{"compound": "Si(111) slab with H atoms on the remaining surface sites", "system": "band of the antisymmetric P-H stretch of PH2 bonded to Si (one mode per cell) at the reacting site after the step PH3(g) → PH2* + H* (at two neighbouring top atoms (bare Si and bare Si)), slab model with a cell area of 1.2 nm²", "method": "r2SCAN+rVV10", "remark": "not checked against measurements; this method's intensities are noisy on Si and Ge, and weak ones by twofold or more; the product may have lower forms", "out-of-plane IR intensity per cell [km/mol]": 0.0}